Calculated properties

Within r2SCAN+rVV10, CsVBr₆ (C2/m) (remark: doubtful: it includes the strain energy of another functional's geometry) is found to have a formation energy of -1.29 eV per atom.
MgZr₃N (Pmmm) (-2.4% isotropic strain within the (100) plane) was studied in HISS, where its density of states within about 0.2 eV of the Fermi level equals 0.327 states/eV per atom, its energy relative to the unstrained cell equals 18.90 meV/atom and its mean in-plane stress, positive in tension equals -6.968 GPa.
Within r2SCAN meta-GGA, In₄P₂AsSb (R3m) (remark: without LO-TO splitting) is found to have a highest zone-center phonon of 319 cm⁻¹.
ZrGaGe₂ (I4/mmm) was studied in DFT (PBEsol), where its lowest optical phonon at the zone centre (negative if imaginary) equals 90.94 cm⁻¹.
Cs₂MgSiTe₄ (I4̄2m) was studied in DFT (PBEsol), where its static dielectric constant equals 8.6.
Within HSE06 hybrid DFT, Ta₂VMo₂ (R3̄m) is found to have a formation energy of -0.09 eV per atom.
Within r2SCAN+rVV10, Sc₂Se₃ (C2/m) (remark: doubtful: it includes the strain energy of another functional's geometry) is found to have a formation energy of -1.98 eV per atom.
Within PBEsol+SOC, MnCo₃Ga₂ (P2/m) is found to have a magnetic moment of 0.76 μB per atom.
Pb₃Nb₂O₈ (R3̄m) was studied in MACE-MPA-0 (machine-learned potential) (remark: without LO-TO splitting), where its highest zone-center phonon equals 816 cm⁻¹.
KAg₂SbCl₆ (R3̄) was studied in DFT (PBEsol), where its elastic constant C33 equals 17.13 GPa, its elastic constant C44 equals 4.72 GPa, its Poisson's ratio (Hill average) equals 0.338, its longitudinal speed of sound in a polycrystal equals 2.595 km/s, its transverse speed of sound in a polycrystal equals 1.286 km/s and its elastic Debye temperature equals 138.9 K.
InAl3PAs3 (Pmm2) (at 8 GPa) was studied in HSE12s, where its calculated band gap equals 1.73 eV.
Al₄N₃P (Pm) (+3% equibiaxial strain in (001), other strain components zero) was studied in TPSS, where its energy relative to the unstrained cell equals 23.52 meV/atom and its mean in-plane stress, positive in tension equals 9.519 GPa.